First-principles data

Within r2SCAN, tetragonal lanthanum rhenium iridium silicide (LaReIrSi2) (I-4m2) is found to have a theoretical density of 10.50 g/cm³, an energy of cohesion of 6.40 eV/atom and a density of states at the Fermi level of 0.55 per eV per atom. Within PBEsol, tetragonal platinum zinc aluminum silicide (Pt2ZnAl2Si) (I-42d) is found to have a theoretical density of 8.98 g/cm³, a formation energy ΔEcp relative to the most competing phases of 57 meV per atom and a density of states at the Fermi level of 0.37 per eV per atom. Within r2SCAN, monoclinic Pb2CaO2Br2 (C2/m) is found to have a theoretical density of 6.17 g/cm³, a formation energy ΔEcp relative to the most competing phases of -15 meV per atom and an energy of cohesion of 4.09 eV/atom. Within r2SCAN+rVV10, triclinic HgMgGeSiAsP3 (P1) is found to have a theoretical density of 4.65 g/cm³ and an energy of cohesion of 3.39 eV/atom. tetragonal Al2Ir2Os2ZrHf (P-4m2) was studied in r2SCAN, where its theoretical density equals 14.57 g/cm³, its formation energy ΔEcp relative to the most competing phases equals 15 meV per atom and its energy of cohesion equals 7.08 eV/atom. Tl2CuVSe4 (C2221) was studied in r2SCAN+rVV10, where its theoretical density equals 6.78 g/cm³ and its energy of cohesion equals 3.66 eV/atom. Within r2SCAN, hexagonal TaPd6Al intermetallic (P6_3/mmc) is found to have a theoretical density of 11.86 g/cm³, a formation energy ΔEcp relative to the most competing phases of 17 meV per atom, an energy of cohesion of 5.09 eV/atom and a density of states at the Fermi level of 0.16 per eV per atom. trigonal thulium zirconium nitride (Tm2ZrN3) (P-3m1) was studied in r2SCAN, where its theoretical density equals 10.04 g/cm³, its formation energy ΔEcp relative to the most competing phases equals 2 meV per atom and its density of states at the Fermi level equals 0.16 per eV per atom. Within r2SCAN+rVV10, orthorhombic potassium lead scandium oxide (KPb5ScO12) (Pnma) is found to have a theoretical density of 7.63 g/cm³, a formation energy ΔEcp relative to the most competing phases of 66 meV per atom and an energy of cohesion of 4.31 eV/atom. Within r2SCAN+rVV10, monoclinic Ta3Bi2RbCs2O12 (P2_1/m) is found to have a theoretical density of 6.48 g/cm³, a formation energy ΔEcp relative to the most competing phases of 71 meV per atom and an energy of cohesion of 5.77 eV/atom. orthorhombic magnesium tellurite (Pnma) was studied in r2SCAN+U, where its theoretical density equals 5.47 g/cm³ and its formation energy ΔEcp relative to the most competing phases equals 62 meV per atom. Rb15Ag8Tb8CuCl48 (R3m) was studied in r2SCAN, where its theoretical density equals 3.55 g/cm³ and its formation energy ΔEcp relative to the most competing phases equals 33 meV per atom. Within r2SCAN+rVV10, monoclinic gold rhodium sulfide (AuRh2S4) (P2/m) is found to have a theoretical density of 6.07 g/cm³, a formation energy ΔEcp relative to the most competing phases of 162 meV per atom, an energy of cohesion of 4.33 eV/atom and a density of states at the Fermi level of 0.72 per eV per atom. Within r2SCAN+rVV10, cubic BaPb3 intermetallic (Pm-3m) (non-spin-polarized) is found to have a theoretical density of 9.66 g/cm³, an energy of cohesion of 3.34 eV/atom and a density of states at the Fermi level of 0.207 per eV per atom. In experiments on BaPb3 (Mg3In type, R-3m), the density is 9.62 g/cm³ (single crystal, X-ray density, single-crystal X-ray diffraction). Within r2SCAN, Cu3Cd2Al3Te6Se2 (P2) is found to have a theoretical density of 5.32 g/cm³, a formation energy ΔEcp relative to the most competing phases of 34 meV per atom and an energy of cohesion of 3.21 eV/atom. monoclinic magnesium niobate (C2) was studied in PBEsol, where its theoretical density equals 4.55 g/cm³ and its formation energy ΔEcp relative to the most competing phases equals 66 meV per atom. Experimentally, MgNb2O6 (columbite, Pbcn) has a density of 5.04 g/cm³. Within r2SCAN, tetragonal Nb4SiSeS3 (I4/mcm) is found to have a theoretical density of 3.26 g/cm³, a formation energy ΔEcp relative to the most competing phases of 84 meV per atom, an energy of cohesion of 5.69 eV/atom and a density of states at the Fermi level of 0.10 per eV per atom. monoclinic chromium niobium sulfide (Cr3Nb9S16) (P2_1) was studied in r2SCAN, where its theoretical density equals 5.08 g/cm³, its formation energy ΔEcp relative to the most competing phases equals 19 meV per atom and its energy of cohesion equals 5.38 eV/atom. trigonal potassium sodium barium oxide (K3Na5Ba4O8) (P-3m1) was studied in r2SCAN+rVV10, where its theoretical density equals 4.10 g/cm³, its formation energy ΔEcp relative to the most competing phases equals 28 meV per atom and its energy of cohesion equals 3.90 eV/atom. Within r2SCAN, rhombohedral LaB2C (R-3m) is found to have a theoretical density of 5.52 g/cm³, a formation energy ΔEcp relative to the most competing phases of 22 meV per atom, an energy of cohesion of 6.50 eV/atom and a density of states at the Fermi level of 0.30 per eV per atom. Within r2SCAN, orthorhombic yttrium technetium nitride (YTcN2) (Pnma) is found to have a theoretical density of 7.59 g/cm³, a formation energy ΔEcp relative to the most competing phases of -4 meV per atom, an energy of cohesion of 6.05 eV/atom and a density of states at the Fermi level of 0.16 per eV per atom. Within r2SCAN, monoclinic zirconium tantalum nitride (Zr4Ta4N11) (C2/m) is found to have a theoretical density of 8.62 g/cm³, a formation energy ΔEcp relative to the most competing phases of 34 meV per atom, an energy of cohesion of 7.14 eV/atom and a density of states at the Fermi level of 0.17 per eV per atom. orthorhombic tantalum vanadium oxide (TaVO5) (Pnma) was studied in r2SCAN+U+rVV10, where its theoretical density equals 4.53 g/cm³ and its formation energy ΔEcp relative to the most competing phases equals -10 meV per atom. Within r2SCAN, LiCo3O6 (C2/m) is found to have a theoretical density of 4.77 g/cm³, a formation energy ΔEcp relative to the most competing phases of 51 meV per atom and an energy of cohesion of 4.63 eV/atom. CaGaGeN3 (Cc) was studied in r2SCAN, where its theoretical density equals 4.81 g/cm³, its formation energy ΔEcp relative to the most competing phases equals 5 meV per atom and its energy of cohesion equals 4.61 eV/atom. orthorhombic Ti2Au2AgNaO6 (Cmcm) was studied in r2SCAN, where its theoretical density equals 7.70 g/cm³, its formation energy ΔEcp relative to the most competing phases equals 14 meV per atom and its energy of cohesion equals 5.08 eV/atom. Within r2SCAN, MgAu2Ga (P63/mmc) is found to have a theoretical density of 11.20 g/cm³, a formation energy ΔEcp relative to the most competing phases of -21 meV per atom, an energy of cohesion of 3.29 eV/atom and a density of states at the Fermi level of 0.21 per eV per atom. Within r2SCAN+rVV10, rhombohedral strontium tin oxide (Sr4SnO6) (R-3c) is found to have a theoretical density of 5.58 g/cm³, a formation energy ΔEcp relative to the most competing phases of 23 meV per atom and an energy of cohesion of 5.39 eV/atom. Within r2SCAN+U, Li2PbW3O12 (P2/c) is found to have a theoretical density of 7.68 g/cm³ and a formation energy ΔEcp relative to the most competing phases of 11 meV per atom. Within r2SCAN, monoclinic calcium aluminum phosphide (Ca3Al2P4) (C2/c) is found to have a theoretical density of 2.48 g/cm³, a formation energy ΔEcp relative to the most competing phases of -35 meV per atom and an energy of cohesion of 4.20 eV/atom. Measurements on it find a density of 2.474 g/cm³ (monoclinic, 200 K, calculated from X-ray cell). hexagonal magnesium selenide (P6_3/mmc) was studied in r2SCAN, where its theoretical density equals 4.20 g/cm³, its formation energy ΔEcp relative to the most competing phases equals 16 meV per atom and its energy of cohesion equals 3.58 eV/atom. In the lab, MgSe (phase not stated) shows a cohesive energy of 662 kJ/mol (heats of formation). In the lab, MgSe (rock salt, Fm-3m) shows a density of 4.21 g/cm³. Within r2SCAN, AmSiO4 (I41/amd) is found to have a theoretical density of 7.40 g/cm³, a formation energy ΔEcp relative to the most competing phases of 90 meV per atom and an energy of cohesion of 6.02 eV/atom.